| Compound | Symmetry | System | observed | Method | Result |
|---|---|---|---|---|---|
| Ti$_2$SbTe$_2$ | R$\bar{3}$m | - | - | r2SCAN+D3(BJ) | cell volume per atom 24.9 A^3/atom |
| CaIn$_2$TiO$_6$ | R3 | neutral V$_\text{Ca}$ defect, 40-atom cell | - | PBEsol | total spin moment m$_s$ of the cell 2 μ_B; largest on-site spin moment 0.321 μ_B |
| cadmium difluoride | P4$_2$/mnm | In$_\text{Cd}$ defect, 1 in 8 | undoped CdF2 (Fm-3m): band gap = 8.0 eV (approximate value) | LDA | theoretical largest energy gap near the Fermi level 2.352 eV; theoretical energy of the lowest unoccupied state relative to the highest occupied state 0.000 eV |
| LaAu$_7$Zn$_5$ | C2 | neutral O$_\text{i}$ defect, 26-atom cell | - | N12 | mean density of states in a window of roughly ±0.4 eV centred on E$_F$ 0.330 states/eV per atom |
| Ba$_2$MgAu | R3m | - | - | PBEsol | wavenumber of the lowest-lying optical phonon at the Brillouin zone centre (negative if imaginary) 47.42 cm⁻¹ |
| CsUZrTe5 | Pmma | neutral U vacancy, 32-atom cell | - | PBEsol | mean density of states in a window of roughly ±0.4 eV centred on E$_F$ 0.864 states/eV per atom; spin polarization near E$_F$ 46.14 %; largest on-site spin moment 1.532 μ_B |
| Ta$_{15}$Nb | Cmmm | Mo$_\text{Ta}$ defect (site 2 of 7), 1 in 45 | - | r2SCAN+SOC | mean density of states in a window of roughly ±0.4 eV centred on E$_F$ 1.287 states/eV per atom |
| Ga$_4$N$_3$P | Pmn2$_1$ | - | - | r2SCAN | unit-cell parameter a 6.695 Å; lattice constant b 5.790 Å; c-axis length 5.471 Å |